| compound | space group | case | theory | remark | result |
|---|---|---|---|---|---|
| Au$_8$In | I4/mmm | - | PET-OMat-S (machine-learned potential) | - | volume per atom 18.3 Å³/atom |
| AuHg$_2$AlS$_4$ | I$\bar{4}$2m | in the unit cell of AgHg$_2$AlS$_4$ | HSE06 | - | calculated minimum vertical band gap 0.954 eV |
| C12H4I4Se2S4 | P-1 | at 8 GPa | BEEF-vdW | - | calculated bandgap energy 0.00 eV |
| CaGeSeO$_6$ | P312 | - | WC | doubtful: it includes the strain energy of another functional's geometry | ΔH$_f$ -1.66 eV atom⁻¹ |